Computed values

- orthorhombic ZrTiN$_2$Cl$_2$ in Pmm2: PBE+D3(BJ) (remark: without LO-TO splitting) highest phonon wavenumber at q = 0 (without LO–TO splitting) 681 cm-1
- orthorhombic CsCuO$_2$ in Cmcm, +1.5% biaxial strain in (001), no Poisson relaxation: DFT (PBEsol) (remark: without LO-TO splitting) highest phonon wavenumber at q = 0 (without LO–TO splitting) 653 cm-1
- omega-phase titanium, under an applied pressure of 2 GPa: DFT (PBE) (remark: without LO-TO splitting) highest phonon wavenumber at q = 0 (without LO–TO splitting) 223 cm-1
- rhombohedral Al$_2$SeS in R3m: PBEsol+D3(BJ) (remark: without LO-TO splitting) highest phonon wavenumber at q = 0 (without LO–TO splitting) 489 cm-1